Computed values

formula & space group & theory & result \\
\hline
Ni₁₅Zn₄Ga & P4/mmm, tetragonal & r2SCAN & states at the Fermi level 0.63 per eV per atom \\
Sr₈AgIn₂ & C2/m, monoclinic & r2SCAN & elastic constant (C44) 16.4 GPa; elastic constant (C55) 7.4 GPa; elastic constant (C66) 16.4 GPa; elastic constant (C15) -3.0 GPa; elastic constant (C25) 0.7 GPa; elastic constant (C35) -2.4 GPa \\
CaAgZnIn & F-43m & r2SCAN & colour CIELAB (L*) 89; colour CIELAB (a*) 1; colour CIELAB (b*) 11; colour CIELAB (C*) 11 \\
La₃Ag₂Ga & P4/mmm, tetragonal & r2SCAN & permittivity at 633 nm (ε1) -5.6; permittivity at 633 nm (ε2) 15 \\
PrCd₂ & P6/mmm, hexagonal & r2SCAN & reflectance (450 nm) 51 %; reflectance (550 nm) 50 %; reflectance (633 nm) 55 %; reflectance (650 nm) 56 % \\
Ca₂Cu₃O₅ & Immm, orthorhombic & r²SCAN shifted to the HSE06 gap & refractive index at 589 nm (along a) 2.05; refractive index at 589 nm (along b) 3.09; refractive index at 589 nm (along c) 2.74 \\
CsPb₂NpCl₈ & P-1, triclinic & r²SCAN+U & mean Bader basin volume (Cs) 37.6 Å³; mean Bader basin volume (Pb) 26.7 Å³; mean Bader basin volume (Np) 21.4 Å³; mean Bader basin volume (Cl) 34.9 Å³ \\
TiNiGa & P6₃/mmc, hexagonal & r2SCAN & states at the Fermi level 0.47 per eV per atom \\
Hf₂ZrSn & Cmcm, orthorhombic & r2SCAN & plasma frequency 2.70 eV; rms Fermi velocity 3.65 ×10⁵ m/s; resistivity times mean free path 26.0 ×10⁻¹⁶ Ω m²; lowest plasma frequency 2.13 eV; highest plasma frequency 3.13 eV; resistivity times mean free path along best axis 19.1 ×10⁻¹⁶ Ω m² \\
CoRh2TiO6 & R3 & HSE06 & calculated least direct gap 2.89 eV \\
K₄Nd₃TbSe₈ & R-3m, rhombohedral & r²SCAN+rVV10 & energy above hull 2 meV/atom; density 4.77 g/cm³ \\
Cr₂Ti₃V(PO₄)₆ & P1, triclinic & r²SCAN+U & mean Bader basin volume (Cr) 12.0 Å³; mean Bader basin volume (Ti) 7.2 Å³; mean Bader basin volume (V) 7.9 Å³; mean Bader basin volume (P) 2.8 Å³; mean Bader basin volume (O) 15.4 Å³ \\
Ag₂SnSb & C2/m, monoclinic & r2SCAN & states at Fermi level with spin-orbit coupling 0.32 per eV per atom \\
K₂AgCaCl₅ & Cmc2₁, orthorhombic & r²SCAN+rVV10 & elastic constant (C11) 43.0 GPa; elastic constant (C12) 16.7 GPa; elastic constant (C13) 19.1 GPa; elastic constant (C22) 45.1 GPa; elastic constant (C23) 18.2 GPa; elastic constant (C33) 29.9 GPa \\
Mg₅Zr & C2/m, monoclinic & r2SCAN & mean Bader charge (Mg) 0.72 e; mean Bader charge (Zr) -3.60 e \\
Ti₅Ga₃ & P6₃/mcm, hexagonal & r2SCAN & field gradient Vzz (Ga) 5.78 ×10²¹ V/m²; field gradient's asymmetry (Ga) 0.38; quadrupole coupling size (Ga) 23.9 MHz; highest NQR line (Ga) 12.2 MHz \\